DFT (PBEsol) gives a Nb-for-Si substitution in cobalt disilicide in Fm-3m (remark: not checked against measurements) a formation energy above that of the most favorable Nb site, at the Co-rich extreme where the formation energy of a native defect falls to zero of 0.19 eV, a formation energy above that of the most favorable Nb site, at the Si-rich extreme where the formation energy of a native defect falls to zero of 0.61 eV and a ΔE_f relative to the most stable Nb site (midpoint chemical potentials) of 0.40 eV.